DFT results

Compound; Symmetry; Case; Method; Remark; Surface energy [J/m2]
MoNi₂Zn(110) surface; P4/mmm, No. 123; 11.1 Å slab; LDA; doubtful: it includes the strain energy of another functional's geometry; 2.6
Mg₃Au₄Zn(110) surface; P4/mmm, No. 123; 4.6 Å slab; r2SCAN; -; 0.9
WCrB₂(110) surface; I4₁md, No. 109; 6.4 Å slab; HSE06; doubtful: it includes the strain energy of another functional's geometry; 2.9
MnHgTe₂(112̄0) surface; R3̄m, No. 166; 5.7 Å slab; PBEsol; -; 0.6
MgYAl(101̄0) surface; P6₃/mmc, No. 194; 13.1 Å slab; SOGGA; -; 1.6
Ba₂SrS₃(101̄0) surface; P3̄m1, No. 164; 7.6 Å slab; SCAN; doubtful: it includes the strain energy of another functional's geometry; 1.0
ScZrIn; P63/mmc; (10-10) surface, 13.0 Å film; rev-vdW-DF2; doubtful: it includes the strain energy of another functional's geometry; 1.5
CaFe₂Si₂(101) surface; I4/mmm, No. 139; 10.8 Å slab; r2SCAN; -; 1.5
InGa2B2P5; R3m; (11-20) surface, 5.4 Å film; r2SCAN; doubtful: the cells may differ in a second way, such as a distortion that only some of them made, so their differences needn't come from the stated change; 0.5
Pb2CdSnTe4; R3m; (11-20) surface, 8.9 Å film; HISS; doubtful: it includes the strain energy of another functional's geometry; 0.2
YScAu₂Ga₂(112̄0) surface; P3̄m1, No. 164; 4.4 Å slab; r2SCAN+SOC; -; 1.4
ZrMoSi(100) surface; Pnma, No. 62; 13.9 Å slab; mBEEF; doubtful: it includes the strain energy of another functional's geometry; 2.9